Compound	Space group	Case	Method	Result
FeB-type titanium monosilicide	-	-	r²SCAN	r2SCAN square-wire resistivity ρ (w = 8 nm, T = 300 K, any SOC correction included) 55.3 micro-ohm cm; electron Drude lifetime τD at room temperature from r2SCAN, with spin–orbit correction if any 38.9 fs; electrical resistivity due to phonon scattering at 77 K in the Ziman approximation, using r2SCAN with any correction for spin-orbit interaction 1.56 micro-ohm cm; ħω_p (r2SCAN, incl. any SOC correction) 2.46 eV; phonon-limited (1/ρ)(dρ/dT) at room temperature 0.421 % per K; resistivity anisotropy ρ_max/ρ_min (r2SCAN, with any spin-orbit correction) 1.05
B2 rhodium aluminide	Pm-3m	-	r²SCAN	r2SCAN square-wire resistivity ρ (w = 8 nm, T = 300 K, any SOC correction included) 35.8 micro-ohm cm; electron mean free time in the Drude model at room temperature 46.8 fs; electrical resistivity due to phonon scattering at 77 K in the Ziman approximation, using r2SCAN with any correction for spin-orbit interaction 0.48 micro-ohm cm; unscreened plasma frequency ωp from the r²SCAN functional 4.97 eV; r2SCAN phonon-limited temperature coefficient of resistivity α at room temperature with any correction for spin-orbit coupling 0.391 % per K; resistivity anisotropy ρ_max/ρ_min (r2SCAN, with any spin-orbit correction) 1.00
In3S4	Fd-3m	-	r²SCAN	r2SCAN square-wire resistivity ρ (w = 8 nm, T = 300 K, any SOC correction included) 165.5 micro-ohm cm; electron Drude lifetime τD at room temperature from r2SCAN, with spin–orbit correction if any 2.7 fs; resistivity due to phonon scattering at 77 K, calculated with Ziman's formula 27.90 micro-ohm cm; ħω_p (r2SCAN, incl. any SOC correction) 3.55 eV; r2SCAN phonon-limited temperature coefficient of resistivity α at room temperature with any correction for spin-orbit coupling 0.352 % per K; resistivity anisotropy ρ_max/ρ_min (r2SCAN, with any spin-orbit correction) 1.00
DyCo3Si2	Imma	-	r²SCAN	r2SCAN square-wire resistivity ρ (w = 8 nm, T = 300 K, any SOC correction included) 19.3 micro-ohm cm; electron Drude lifetime τD at room temperature from r2SCAN, with spin–orbit correction if any 32.3 fs; electrical resistivity due to phonon scattering at 77 K in the Ziman approximation, using r2SCAN with any correction for spin-orbit interaction 2.64 micro-ohm cm; ħω_p (r2SCAN, incl. any SOC correction) 2.69 eV; r2SCAN phonon-limited temperature coefficient of resistivity α at room temperature with any correction for spin-orbit coupling 0.391 % per K; resistivity anisotropy ρ_max/ρ_min (r2SCAN, with any spin-orbit correction) 4.19
In6Se3S2	R-3m	-	r²SCAN	r2SCAN square-wire resistivity ρ (w = 8 nm, T = 300 K, any SOC correction included) 127.3 micro-ohm cm; electron Drude lifetime τD at room temperature from r2SCAN, with spin–orbit correction if any 7.8 fs; electrical resistivity due to phonon scattering at 77 K in the Ziman approximation, using r2SCAN with any correction for spin-orbit interaction 21.28 micro-ohm cm; ħω_p (r2SCAN, incl. any SOC correction) 2.42 eV; phonon-limited (1/ρ)(dρ/dT) at room temperature 0.347 % per K; resistivity anisotropy ρ_max/ρ_min (r2SCAN, with any spin-orbit correction) 2.15
LiYCu2P2	P-3m1	-	r²SCAN	r2SCAN square-wire resistivity ρ (w = 8 nm, T = 300 K, any SOC correction included) 162.8 micro-ohm cm; electron Drude lifetime τD at room temperature from r2SCAN, with spin–orbit correction if any 37.3 fs; resistivity due to phonon scattering at 77 K, calculated with Ziman's formula 6.02 micro-ohm cm; ħω_p (r2SCAN, incl. any SOC correction) 1.81 eV; r2SCAN phonon-limited temperature coefficient of resistivity α at room temperature with any correction for spin-orbit coupling 0.373 % per K; resistivity anisotropy ρ_max/ρ_min (r2SCAN, with any spin-orbit correction) 1.03
Sc4PdZn3	P4/mmm	-	r²SCAN	r2SCAN square-wire resistivity ρ (w = 8 nm, T = 300 K, any SOC correction included) 28.8 micro-ohm cm; electron Drude lifetime τD at room temperature from r2SCAN, with spin–orbit correction if any 9.9 fs; electrical resistivity due to phonon scattering at 77 K in the Ziman approximation, using r2SCAN with any correction for spin-orbit interaction 4.32 micro-ohm cm; ħω_p (r2SCAN, incl. any SOC correction) 4.45 eV; phonon-limited (1/ρ)(dρ/dT) at room temperature 0.358 % per K; resistivity anisotropy ρ_max/ρ_min (r2SCAN, with any spin-orbit correction) 1.35
BaCu	P63/mmc	-	r²SCAN	r2SCAN square-wire resistivity ρ (w = 8 nm, T = 300 K, any SOC correction included) 50.4 micro-ohm cm; electron Drude lifetime τD at room temperature from r2SCAN, with spin–orbit correction if any 21.2 fs; electrical resistivity due to phonon scattering at 77 K in the Ziman approximation, using r2SCAN with any correction for spin-orbit interaction 6.84 micro-ohm cm; unscreened plasma frequency ωp from the r²SCAN functional 2.68 eV; r2SCAN phonon-limited temperature coefficient of resistivity α at room temperature with any correction for spin-orbit coupling 0.343 % per K; resistivity anisotropy ρ_max/ρ_min (r2SCAN, with any spin-orbit correction) 1.06
antiperovskite Nd3InN	Pm-3m	-	r²SCAN	r2SCAN square-wire resistivity ρ (w = 8 nm, T = 300 K, any SOC correction included) 53.9 micro-ohm cm; electron Drude lifetime τD at room temperature from r2SCAN, with spin–orbit correction if any 15.3 fs; electrical resistivity due to phonon scattering at 77 K in the Ziman approximation, using r2SCAN with any correction for spin-orbit interaction 5.18 micro-ohm cm; ħω_p (r2SCAN, incl. any SOC correction) 3.20 eV; r2SCAN phonon-limited temperature coefficient of resistivity α at room temperature with any correction for spin-orbit coupling 0.373 % per K; resistivity anisotropy ρ_max/ρ_min (r2SCAN, with any spin-orbit correction) 1.00
Zr3N	R-3c	-	r²SCAN	r2SCAN square-wire resistivity ρ (w = 8 nm, T = 300 K, any SOC correction included) 58.2 micro-ohm cm; electron Drude lifetime τD at room temperature from r2SCAN, with spin–orbit correction if any 7.9 fs; electrical resistivity due to phonon scattering at 77 K in the Ziman approximation, using r2SCAN with any correction for spin-orbit interaction 8.72 micro-ohm cm; ħω_p (r2SCAN, incl. any SOC correction) 3.08 eV; r2SCAN phonon-limited temperature coefficient of resistivity α at room temperature with any correction for spin-orbit coupling 0.386 % per K; resistivity anisotropy ρ_max/ρ_min (r2SCAN, with any spin-orbit correction) 1.66
PrRu3B2	P6/mmm	-	r²SCAN	r2SCAN square-wire resistivity ρ (w = 8 nm, T = 300 K, any SOC correction included) 31.3 micro-ohm cm; electron mean free time in the Drude model at room temperature 6.85 fs; electrical resistivity due to phonon scattering at 77 K in the Ziman approximation, using r2SCAN with any correction for spin-orbit interaction 5.70 micro-ohm cm; unscreened plasma frequency ωp from the r²SCAN functional 4.55 eV; r2SCAN phonon-limited temperature coefficient of resistivity α at room temperature with any correction for spin-orbit coupling 0.374 % per K; resistivity anisotropy ρ_max/ρ_min (r2SCAN, with any spin-orbit correction) 1.69
Ni5Zn2Ge	I4/mmm	-	r²SCAN	r2SCAN square-wire resistivity ρ (w = 8 nm, T = 300 K, any SOC correction included) 19.7 micro-ohm cm; electron mean free time in the Drude model at room temperature 15.7 fs; electrical resistivity due to phonon scattering at 77 K in the Ziman approximation, using r2SCAN with any correction for spin-orbit interaction 2.27 micro-ohm cm; unscreened plasma frequency ωp from the r²SCAN functional 4.83 eV; r2SCAN phonon-limited temperature coefficient of resistivity α at room temperature with any correction for spin-orbit coupling 0.358 % per K; resistivity anisotropy ρ_max/ρ_min (r2SCAN, with any spin-orbit correction) 1.49
Ti3GaN	Cmcm	-	r²SCAN	r2SCAN square-wire resistivity ρ (w = 8 nm, T = 300 K, any SOC correction included) 20.6 micro-ohm cm; electron Drude lifetime τD at room temperature from r2SCAN, with spin–orbit correction if any 11.7 fs; resistivity due to phonon scattering at 77 K, calculated with Ziman's formula 2.72 micro-ohm cm; ħω_p (r2SCAN, incl. any SOC correction) 3.73 eV; r2SCAN phonon-limited temperature coefficient of resistivity α at room temperature with any correction for spin-orbit coupling 0.410 % per K; resistivity anisotropy ρ_max/ρ_min (r2SCAN, with any spin-orbit correction) 6.72
MAX-phase Ti2AlN	-	-	r²SCAN	r2SCAN square-wire resistivity ρ (w = 8 nm, T = 300 K, any SOC correction included) 29.0 micro-ohm cm; electron Drude lifetime τD at room temperature from r2SCAN, with spin–orbit correction if any 17.6 fs; electrical resistivity due to phonon scattering at 77 K in the Ziman approximation, using r2SCAN with any correction for spin-orbit interaction 0.95 micro-ohm cm; ħω_p (r2SCAN, incl. any SOC correction) 3.94 eV; phonon-limited (1/ρ)(dρ/dT) at room temperature 0.456 % per K; resistivity anisotropy ρ_max/ρ_min (r2SCAN, with any spin-orbit correction) 1.51
Zr2NiGa3	Cm	-	r²SCAN	r2SCAN square-wire resistivity ρ (w = 8 nm, T = 300 K, any SOC correction included) 56.4 micro-ohm cm; electron Drude lifetime τD at room temperature from r2SCAN, with spin–orbit correction if any 10.9 fs; electrical resistivity due to phonon scattering at 77 K in the Ziman approximation, using r2SCAN with any correction for spin-orbit interaction 6.79 micro-ohm cm; ħω_p (r2SCAN, incl. any SOC correction) 3.29 eV; r2SCAN phonon-limited temperature coefficient of resistivity α at room temperature with any correction for spin-orbit coupling 0.358 % per K; ρ_max/ρ_min over crystal directions 1.75
ScZr4N4	I4/m	-	r²SCAN	r2SCAN square-wire resistivity ρ (w = 8 nm, T = 300 K, any SOC correction included) 38.2 micro-ohm cm; electron Drude lifetime τD at room temperature from r2SCAN, with spin–orbit correction if any 8.1 fs; electrical resistivity due to phonon scattering at 77 K in the Ziman approximation, using r2SCAN with any correction for spin-orbit interaction 2.53 micro-ohm cm; unscreened plasma frequency ωp from the r²SCAN functional 4.17 eV; r2SCAN phonon-limited temperature coefficient of resistivity α at room temperature with any correction for spin-orbit coupling 0.450 % per K; resistivity anisotropy ρ_max/ρ_min (r2SCAN, with any spin-orbit correction) 1.58
B2 RuGa	Pm-3m	-	r²SCAN	r2SCAN square-wire resistivity ρ (w = 8 nm, T = 300 K, any SOC correction included) 16.2 micro-ohm cm; electron Drude lifetime τD at room temperature from r2SCAN, with spin–orbit correction if any 8.0 fs; resistivity due to phonon scattering at 77 K, calculated with Ziman's formula 1.80 micro-ohm cm; ħω_p (r2SCAN, incl. any SOC correction) 7.61 eV; r2SCAN phonon-limited temperature coefficient of resistivity α at room temperature with any correction for spin-orbit coupling 0.355 % per K; resistivity anisotropy ρ_max/ρ_min (r2SCAN, with any spin-orbit correction) 1.00
Sc5Si3	P63/mcm	-	r²SCAN	r2SCAN square-wire resistivity ρ (w = 8 nm, T = 300 K, any SOC correction included) 120.9 micro-ohm cm; electron mean free time in the Drude model at room temperature 15.5 fs; electrical resistivity due to phonon scattering at 77 K in the Ziman approximation, using r2SCAN with any correction for spin-orbit interaction 12.52 micro-ohm cm; unscreened plasma frequency ωp from the r²SCAN functional 1.84 eV; r2SCAN phonon-limited temperature coefficient of resistivity α at room temperature with any correction for spin-orbit coupling 0.379 % per K; resistivity anisotropy ρ_max/ρ_min (r2SCAN, with any spin-orbit correction) 1.26
SmPd2Ga2	I4/mmm	-	r²SCAN	r2SCAN square-wire resistivity ρ (w = 8 nm, T = 300 K, any SOC correction included) 32.8 micro-ohm cm; electron Drude lifetime τD at room temperature from r2SCAN, with spin–orbit correction if any 6.6 fs; electrical resistivity due to phonon scattering at 77 K in the Ziman approximation, using r2SCAN with any correction for spin-orbit interaction 5.06 micro-ohm cm; ħω_p (r2SCAN, incl. any SOC correction) 5.49 eV; r2SCAN phonon-limited temperature coefficient of resistivity α at room temperature with any correction for spin-orbit coupling 0.346 % per K; resistivity anisotropy ρ_max/ρ_min (r2SCAN, with any spin-orbit correction) 1.11
Nb4Pd5	I4/mmm	-	r²SCAN	r2SCAN square-wire resistivity ρ (w = 8 nm, T = 300 K, any SOC correction included) 82.0 micro-ohm cm; electron Drude lifetime τD at room temperature from r2SCAN, with spin–orbit correction if any 5.8 fs; electrical resistivity due to phonon scattering at 77 K in the Ziman approximation, using r2SCAN with any correction for spin-orbit interaction 13.88 micro-ohm cm; ħω_p (r2SCAN, incl. any SOC correction) 3.25 eV; r2SCAN phonon-limited temperature coefficient of resistivity α at room temperature with any correction for spin-orbit coupling 0.354 % per K; resistivity anisotropy ρ_max/ρ_min (r2SCAN, with any spin-orbit correction) 1.18
Zr2TcIn	P4/mmm	-	r²SCAN	r2SCAN square-wire resistivity ρ (w = 8 nm, T = 300 K, any SOC correction included) 64.4 micro-ohm cm; electron Drude lifetime τD at room temperature from r2SCAN, with spin–orbit correction if any 22.6 fs; electrical resistivity due to phonon scattering at 77 K in the Ziman approximation, using r2SCAN with any correction for spin-orbit interaction 5.15 micro-ohm cm; ħω_p (r2SCAN, incl. any SOC correction) 2.58 eV; r2SCAN phonon-limited temperature coefficient of resistivity α at room temperature with any correction for spin-orbit coupling 0.361 % per K; ρ_max/ρ_min over crystal directions 1.13
Zr2AlC MAX phase	P63/mmc	-	r²SCAN	r2SCAN square-wire resistivity ρ (w = 8 nm, T = 300 K, any SOC correction included) 28.3 micro-ohm cm; electron mean free time in the Drude model at room temperature 13.71 fs; electrical resistivity due to phonon scattering at 77 K in the Ziman approximation, using r2SCAN with any correction for spin-orbit interaction 3.43 micro-ohm cm; unscreened plasma frequency ωp from the r²SCAN functional 3.90 eV; r2SCAN phonon-limited temperature coefficient of resistivity α at room temperature with any correction for spin-orbit coupling 0.382 % per K; resistivity anisotropy ρ_max/ρ_min (r2SCAN, with any spin-orbit correction) 4.60
AgZn7	Fm-3m	-	r²SCAN	r2SCAN square-wire resistivity ρ (w = 8 nm, T = 300 K, any SOC correction included) 17.8 micro-ohm cm; electron Drude lifetime τD at room temperature from r2SCAN, with spin–orbit correction if any 7.8 fs; electrical resistivity due to phonon scattering at 77 K in the Ziman approximation, using r2SCAN with any correction for spin-orbit interaction 1.40 micro-ohm cm; ħω_p (r2SCAN, incl. any SOC correction) 9.46 eV; r2SCAN phonon-limited temperature coefficient of resistivity α at room temperature with any correction for spin-orbit coupling 0.347 % per K; resistivity anisotropy ρ_max/ρ_min (r2SCAN, with any spin-orbit correction) 1.00
Sc5S7	C2/m	-	r²SCAN	r2SCAN square-wire resistivity ρ (w = 8 nm, T = 300 K, any SOC correction included) 57.6 micro-ohm cm; electron Drude lifetime τD at room temperature from r2SCAN, with spin–orbit correction if any 14.2 fs; electrical resistivity due to phonon scattering at 77 K in the Ziman approximation, using r2SCAN with any correction for spin-orbit interaction 8.25 micro-ohm cm; ħω_p (r2SCAN, incl. any SOC correction) 2.05 eV; phonon-limited (1/ρ)(dρ/dT) at room temperature 0.395 % per K; resistivity anisotropy ρ_max/ρ_min (r2SCAN, with any spin-orbit correction) 10.34
TiV2C2	Immm	-	r²SCAN	r2SCAN square-wire resistivity ρ (w = 8 nm, T = 300 K, any SOC correction included) 22.3 micro-ohm cm; electron Drude lifetime τD at room temperature from r2SCAN, with spin–orbit correction if any 21.6 fs; electrical resistivity due to phonon scattering at 77 K in the Ziman approximation, using r2SCAN with any correction for spin-orbit interaction 1.17 micro-ohm cm; ħω_p (r2SCAN, incl. any SOC correction) 3.65 eV; phonon-limited (1/ρ)(dρ/dT) at room temperature 0.468 % per K; resistivity anisotropy ρ_max/ρ_min (r2SCAN, with any spin-orbit correction) 3.29
V5P2N	Pbam	-	r²SCAN	r2SCAN square-wire resistivity ρ (w = 8 nm, T = 300 K, any SOC correction included) 108.7 micro-ohm cm; electron mean free time in the Drude model at room temperature 11.8 fs; electrical resistivity due to phonon scattering at 77 K in the Ziman approximation, using r2SCAN with any correction for spin-orbit interaction 10.05 micro-ohm cm; unscreened plasma frequency ωp from the r²SCAN functional 1.90 eV; r2SCAN phonon-limited temperature coefficient of resistivity α at room temperature with any correction for spin-orbit coupling 0.417 % per K; resistivity anisotropy ρ_max/ρ_min (r2SCAN, with any spin-orbit correction) 2.05
V3Mo5	P4/mmm	-	r²SCAN	r2SCAN square-wire resistivity ρ (w = 8 nm, T = 300 K, any SOC correction included) 15.6 micro-ohm cm; electron mean free time in the Drude model at room temperature 16.6 fs; electrical resistivity due to phonon scattering at 77 K in the Ziman approximation, using r2SCAN with any correction for spin-orbit interaction 0.54 micro-ohm cm; unscreened plasma frequency ωp from the r²SCAN functional 7.14 eV; r2SCAN phonon-limited temperature coefficient of resistivity α at room temperature with any correction for spin-orbit coupling 0.394 % per K; resistivity anisotropy ρ_max/ρ_min (r2SCAN, with any spin-orbit correction) 1.19
Nb3P	Pm-3n	-	r²SCAN	r2SCAN square-wire resistivity ρ (w = 8 nm, T = 300 K, any SOC correction included) 86.3 micro-ohm cm; electron Drude lifetime τD at room temperature from r2SCAN, with spin–orbit correction if any 10.8 fs; electrical resistivity due to phonon scattering at 77 K in the Ziman approximation, using r2SCAN with any correction for spin-orbit interaction 7.33 micro-ohm cm; ħω_p (r2SCAN, incl. any SOC correction) 2.72 eV; r2SCAN phonon-limited temperature coefficient of resistivity α at room temperature with any correction for spin-orbit coupling 0.376 % per K; resistivity anisotropy ρ_max/ρ_min (r2SCAN, with any spin-orbit correction) 1.00
LaNi2AsN	Cmcm	-	r²SCAN	r2SCAN square-wire resistivity ρ (w = 8 nm, T = 300 K, any SOC correction included) 48.3 micro-ohm cm; electron Drude lifetime τD at room temperature from r2SCAN, with spin–orbit correction if any 12.9 fs; electrical resistivity due to phonon scattering at 77 K in the Ziman approximation, using r2SCAN with any correction for spin-orbit interaction 4.80 micro-ohm cm; ħω_p (r2SCAN, incl. any SOC correction) 3.15 eV; r2SCAN phonon-limited temperature coefficient of resistivity α at room temperature with any correction for spin-orbit coupling 0.386 % per K; resistivity anisotropy ρ_max/ρ_min (r2SCAN, with any spin-orbit correction) 1.35
CaMg8Pd4	I4/mmm	-	r²SCAN	r2SCAN square-wire resistivity ρ (w = 8 nm, T = 300 K, any SOC correction included) 22.2 micro-ohm cm; electron Drude lifetime τD at room temperature from r2SCAN, with spin–orbit correction if any 18.7 fs; electrical resistivity due to phonon scattering at 77 K in the Ziman approximation, using r2SCAN with any correction for spin-orbit interaction 1.40 micro-ohm cm; ħω_p (r2SCAN, incl. any SOC correction) 5.49 eV; r2SCAN phonon-limited temperature coefficient of resistivity α at room temperature with any correction for spin-orbit coupling 0.365 % per K; resistivity anisotropy ρ_max/ρ_min (r2SCAN, with any spin-orbit correction) 2.05
Zr4ON3	Cmmm	-	r²SCAN	r2SCAN square-wire resistivity ρ (w = 8 nm, T = 300 K, any SOC correction included) 27.4 micro-ohm cm; electron Drude lifetime τD at room temperature from r2SCAN, with spin–orbit correction if any 4.7 fs; electrical resistivity due to phonon scattering at 77 K in the Ziman approximation, using r2SCAN with any correction for spin-orbit interaction 3.20 micro-ohm cm; ħω_p (r2SCAN, incl. any SOC correction) 6.00 eV; r2SCAN phonon-limited temperature coefficient of resistivity α at room temperature with any correction for spin-orbit coupling 0.405 % per K; resistivity anisotropy ρ_max/ρ_min (r2SCAN, with any spin-orbit correction) 2.16
Zr2Al3	Fdd2	spin-orbit: if heavy	r²SCAN	r2SCAN square-wire resistivity ρ (w = 8 nm, T = 300 K, any SOC correction included) 38.1 micro-ohm cm